the tetragonal La₂Pd₄Ge₃As(102) surface (space group P4mm) was studied in r²SCAN, where its surface energy σ equals 1.06 J/m^2.

Within r²SCAN, the (201) surface of Ti8N5 (space group P-4m2) is found to have a surface energy σ of 2.22 J/m^2.